* GeSnO4 (space group Cmmm), (100) facet, d_slab = 6.5 Å: HSE06@PBE electron affinity χ 7.01 eV